Calculated properties

- gaseous SnCl4(OH2), name: aquatetrachlorotin: B2GP-PLYP-D3(BJ)//ωB97X-D3(BJ) (remark: not checked against measurements) IP_vert 11.37 eV, adiabatic IP 10.28 eV, vertical electron affinity (VEA) 1.19 eV, EA (adiabatic, anion made up of loosely associated fragments) 2.54 eV, vertical detachment energy (VDE) of the anion as a loosely bound fragment complex 4.05 eV
- underdense amorphous InGaZnO₄ of density 4.75 g/cm³, interstitial H (charge 0; as H on metal; nearest metals Zn at 1.6 Å, In at 2.1 Å, Zn at 3.2 Å, In at 3.5 Å and Ga at 3.6 Å): HSE06 on r²SCAN geometries (remark: not checked against measurements; a learned potential made the glass; the structure isn't a minimum in HSE06; this form is never the stable one in HSE06) second-moment width √M2 of the full In, Ga and H ESR hyperfine envelope 33.5 mT, second-moment width √M2 of the full In, Ga and H ESR hyperfine envelope omitting the nucleus with the largest share of M2 13.1 mT, spin-density participation ratio normalised to a cell of about 170 atoms 0.039